r²SCAN predicts that Ca₂₁HgSn₆Te₂₈ (space group R3̄, No. 148) has a shear elastic modulus of 24 GPa and an elastic modulus (E) of 61 GPa.

r²SCAN predicts that Y₂Zn (012) (space group Pnma, No. 62) has a workfunction of 3.33 eV.

r²SCAN+rVV10 predicts that Zr₁₅Ag₂Hg₂Sb (space group R3̄c, No. 167) has a shear elastic modulus of 61 GPa and an elastic modulus (E) of 154 GPa.

r²SCAN predicts that NaInTe (space group Cmcm, No. 63) has an enthalpy of formation of -0.73 eV atom⁻¹.

r²SCAN+U gives Mo₂O₃ (space group Pbcn, No. 60) a density of 6.69 g/cm³ and an energy relative to competing phases of 8 meV atom⁻¹.

band alignment (HSE06, as a correction to r²SCAN) gives LaSc(BO₃)₂ (112) (space group P1̄, No. 2) (against: SiC) (remark: about 1.1 eV more on a face of like energy) an E_v(cubic SiC) − E_v at the HSE06 level of 1.20 eV.

r²SCAN+rVV10 gives ZrO(SeO₃) (space group Pnma, No. 62) a bulk modulus K of 71 GPa.

r²SCAN+rVV10 predicts that Sr3Pd2B2ON2 (space group I4/mmm) has a calculated band gap of 0.00 eV.